formula & case & method & remark & initial-state Zn 1s binding-energy shift (relative to its element's mean in the defect-free film) [eV] & initial-state Zn 1s binding-energy shift (relative to the same atom without the defect) [eV] \\
\hline
amorphous InGaZnO4 & Zn atom (bonded to 5 O; 2.69 Å from the defect) at interstitial H (charge +1; as a hydroxyl; nearest metals Ga at 2.4 Å, Zn at 2.5 Å, Zn at 2.7 Å, Zn at 2.8 Å and Ga at 3.0 Å) & r²SCAN & not checked against measurements; a learned potential made the glass; without the cell's charged background, about 0.2 eV higher per unit of positive charge; with the core hole its sign may differ & -0.21 & 0.33 \\